Formula & System & Functional & Remark & Initial-state O 1s core-level binding energy shift relative to the O average in the defect-free film [eV] & O 1s binding energy shift in the initial-state approximation, relative to the same atom without the defect [eV] \\
\hline
a-In-Ga-O (cation ratio In:Ga = 1:2) & O atom (bonded to 1 In and 2 Ga; 2.76 Å from the defect) at interstitial H (charge -1; as H on metal; nearest metals Ga at 1.7 Å, In at 1.9 Å, Ga at 3.0 Å, Ga at 3.3 Å and In at 3.3 Å) & r2SCAN & not checked against measurements; a learned potential made the glass; usually not the lowest form at this charge; without the cell's charged background, about 0.2 eV higher per unit of positive charge; with the core hole its sign may differ & 0.10 & -0.12 \\